DFT results

* bare RuAl(110), surface Ru atom (bonded to 6 Al and 4 Ru, and to N of the adsorbate; 0.1 Å above the adsorbate-free surface's top heavy atom) beside intact adsorbed EtNH2, coverage 1.00 per nm²: r²SCAN+rVV10 shortest bond length Ru-Al 2.58 Å, longest bond length Ru-Al 2.67 Å, shortest bond length Ru-Ru 2.97 Å, longest bond length Ru-Ru 3.07 Å, bond length Ru-N (to the adsorbate) 2.23 Å